GGA-PBEsol run on Ru3B (space group Cmcm, No. 63), (110) slab, 10.6 Å film finished: N(E) within ~0.2 eV of EF = 0.935 states/eV per atom
TASK run on RuFeIr4 (space group Pmmm), (110) surface, 4.4 Å film finished: N(E) within ~0.2 eV of EF = 1.164 states/eV per atom, spin polarization near the Fermi level = -4.53 %, maximum spin magnetic moment on a single atom = 3.407 μB
mTASK run on CuNi3 (space group Imm2, No. 44) finished: N(E) within ~0.2 eV of EF = 0.924 states/eV per atom, Fermi velocity averaged over the Fermi surface = 3.009 10⁵ m/s, spin polarization near the Fermi level = -71.39 %, maximum spin magnetic moment on a single atom = 0.720 μB
HISS run on Ca3ZrPd4 (space group P4/mmm), (110) surface, 7.2 Å film (remark: doubtful) finished: N(E) within ~0.2 eV of EF = 0.415 states/eV per atom